V2PaAgO8 (P-3m1); DFT-HSE06; calculated energy gap 4.04 eV
TiCa2Na4P4 (Cc); DFT-r2SCAN; splitting of the top two valence bands 0.00 eV